Computed values

| Crystal | Case | Functional | Remark | Result |
|---|---|---|---|---|
| amorphous In-Ga-Zn-O (In:Ga:Zn = 10:1:1) | In atom (bonded to 6 O; to 5 O without the defect; 3.04 Å from the defect) at an O vacancy with one H 3.1 Å away (charge -1; as H on metal; the missing O was bonded to 4 In; the metals nearest to the vacant site are In at 1.7 Å, In at 1.9 Å, In at 2.2 Å, In at 3.1 Å and In at 3.7 Å) | DFT-r2SCAN | such values missed their lab check, which had only other elements; a learned potential made the glass; it may ionize in a larger cell; metals trap two of the electrons, and in HSE06 such forms are almost never as stable as charge +1 | quadrupole coupling C_Q of ¹¹⁵In -271 MHz; field-gradient asymmetry η 0.67 |
| amorphous oxide of In and Zn in the atomic ratio 2:1 | In atom (bonded to 6 O; 3.95 Å from the defect) at an O vacancy holding one H (charge -1; as H on metal; the missing O was bonded to 3 In; nearest metals In at 1.8 Å, In at 2.1 Å, In at 2.7 Å, In at 3.5 Å and In at 3.6 Å) | DFT-r2SCAN | such values missed their lab check, which had only other elements; a learned potential made the glass; it may ionize in a larger cell; metals trap two of the electrons, and in HSE06 such forms are almost never as stable as charge +1 | quadrupole coupling C_Q of ¹¹⁵In -168 MHz; field-gradient asymmetry η 0.27 |
| amorphous In-Ga-Zn oxide (In:Ga:Zn = 2:3:1) | In atom (bonded to 6 O; 3.03 Å from the defect) at interstitial H (charge -1; as H on metal; nearest metals Ga at 1.7 Å, In at 2.2 Å, Ga at 2.8 Å, Zn at 2.9 Å and In at 3.0 Å) | LAK on r2SCAN geometries | such values missed their lab check, which had only other elements; a learned potential made the glass; usually not the lowest form at this charge; includes a lasting rearrangement of the glass | quadrupole coupling C_Q of ¹¹⁵In 304 MHz |
| amorphous In-Zn oxide (In:Zn = 5:1) | In atom (with a share of the trapped electrons; neighbours O at 2.15, 2.19, 2.25, 2.29 and 2.37 Å; nearest metal Zn at 2.88 Å; 2.88 Å from the defect) at interstitial H (charge -1; as a hydroxyl; nearest metals Zn at 2.5 Å, In at 2.7 Å, In at 2.9 Å, In at 2.9 Å and In at 3.1 Å) | DFT-r2SCAN | such values missed their lab check, which had only other elements; a learned potential made the glass; it may ionize in a larger cell; metals trap two of the electrons, and in HSE06 such forms are almost never as stable as charge +1; includes a lasting rearrangement of the glass | quadrupole coupling C_Q of ¹¹⁵In -160 MHz; field-gradient asymmetry η 0.50 |